DFT results

Calculations on the reaction O-H* + RuO4 → O-RuO3(OH)* at a full inhibitor layer of benzotriazole (bound by benzotriazole + OH* → C6H4N3* + H2O; 2.1 per nm²) on OH-terminated amorphous SiO2 (4.1 OH nm⁻²) (cell footprint 1.45 nm², gas pressure set to 10 Pa) with transition-state theory on r²SCAN+rVV10 (remark: not checked against measurements; one patch of a glass that a learned potential made; the product can fall back, so it assumes a further step that takes 1 s; the slab has a lower form; with estimated vibrations) yield a log10 of the net rate per site in s⁻¹, ignoring competing reactions (150 °C) of -20.6, a log10 of the net rate per site in s⁻¹, ignoring competing reactions (250 °C) of -19.0 and a log10 of the net rate per site in s⁻¹, ignoring competing reactions (350 °C) of -17.9.